When PbSnSSe [R3m] is calculated with PBEsol, the lowest optical phonon at the zone centre (negative if imaginary) is 40.09 cm⁻¹.
When NbV4Fe5 [P4/mmm] is calculated with r²SCAN (remark: doubtful), the lowest optical phonon at the zone centre (negative if imaginary) is 75.41 cm⁻¹.
We ran SevenNet-l3i5 (machine-learned potential) on SrScCuTe3 [Cmcm] and found that its lowest optical phonon at the zone centre (negative if imaginary) is 29.39 cm⁻¹.
We ran PBEsol on Ni8InSn2 [Immm] and found that its lowest optical phonon at the zone centre (negative if imaginary) is 102.5 cm⁻¹.
When NiAgCu2 [I4/mmm] is calculated with EAM (force field), the lowest optical phonon at the zone centre (negative if imaginary) is 139.6 cm⁻¹.
We ran PBEsol on Mg2Au3Ag3 [Immm] and found that its lowest optical phonon at the zone centre (negative if imaginary) is 21.49 cm⁻¹.
When Ti4AuIn3 [P4/mmm] is calculated with PBEsol, the lowest optical phonon at the zone centre (negative if imaginary) is 57.30 cm⁻¹.
When NiAgCu2Al6 [P3m1] is calculated with PET-OMat-S (machine-learned potential), the lowest optical phonon at the zone centre (negative if imaginary) is 70.19 cm⁻¹.
We ran PET-OMAD-S (machine-learned potential) on W2GeSi3 [P21/m] and found that its lowest optical phonon at the zone centre (negative if imaginary) is 130.3 cm⁻¹.
When Hf3Fe2Cu [P4/mmm] is calculated with SevenNet-0 (machine-learned potential), the lowest optical phonon at the zone centre (negative if imaginary) is 51.67 cm⁻¹.
When Na2AgPO4 [I-42m] is calculated with SevenNet-0 (machine-learned potential), the lowest optical phonon at the zone centre (negative if imaginary) is 58.25 cm⁻¹.
We ran MACE-MPA-0 (machine-learned potential) on ordered Cd0.6Zn0.4Se0.4Te0.6 [R3m] and found that its lowest optical phonon at the zone centre (negative if imaginary) is 22.51 cm⁻¹.
When La6CSb2 [Fm-3m] is calculated with MACE-MPA-0 (machine-learned potential), the lowest optical phonon at the zone centre (negative if imaginary) is 47.61 cm⁻¹.
When Sc2Ru3In [Cmmm] is calculated with PBEsol, the lowest optical phonon at the zone centre (negative if imaginary) is 84.92 cm⁻¹.
We ran PBEsol on ordered Ga2Se1.5Te1.5 [Cm] and found that its lowest optical phonon at the zone centre (negative if imaginary) is 36.73 cm⁻¹.
When MgMn2Rh3 [P4/mmm] is calculated with PBEsol, the lowest optical phonon at the zone centre (negative if imaginary) is 108.6 cm⁻¹.
We ran PBEsol on Sc4HfAl2 [R-3m] and found that its lowest optical phonon at the zone centre (negative if imaginary) is 114.3 cm⁻¹.
When CoGa2 [Fddd] is calculated with PBEsol, the lowest optical phonon at the zone centre (negative if imaginary) is 69.30 cm⁻¹.
When RuIr2Co [Cm] is calculated with PET-OMat-S (machine-learned potential), the lowest optical phonon at the zone centre (negative if imaginary) is 100.9 cm⁻¹.
When LaCuIn [P-62m] is calculated with MACE-MPA-0 (machine-learned potential), the lowest optical phonon at the zone centre (negative if imaginary) is 64.44 cm⁻¹.
We ran PBEsol on Ni7GaP2 [I4/mmm] and found that its lowest optical phonon at the zone centre (negative if imaginary) is 119.2 cm⁻¹.
When Ba5Ag [P4/mmm] is calculated with PBEsol, the lowest optical phonon at the zone centre (negative if imaginary) is 24.33 cm⁻¹.
When ordered Hf1.5Zr0.5Co [Pmc2_1] is calculated with PBEsol, the lowest optical phonon at the zone centre (negative if imaginary) is 63.98 cm⁻¹.
We ran PBEsol on NiCu5Al4 [Cm] and found that its lowest optical phonon at the zone centre (negative if imaginary) is 97.88 cm⁻¹.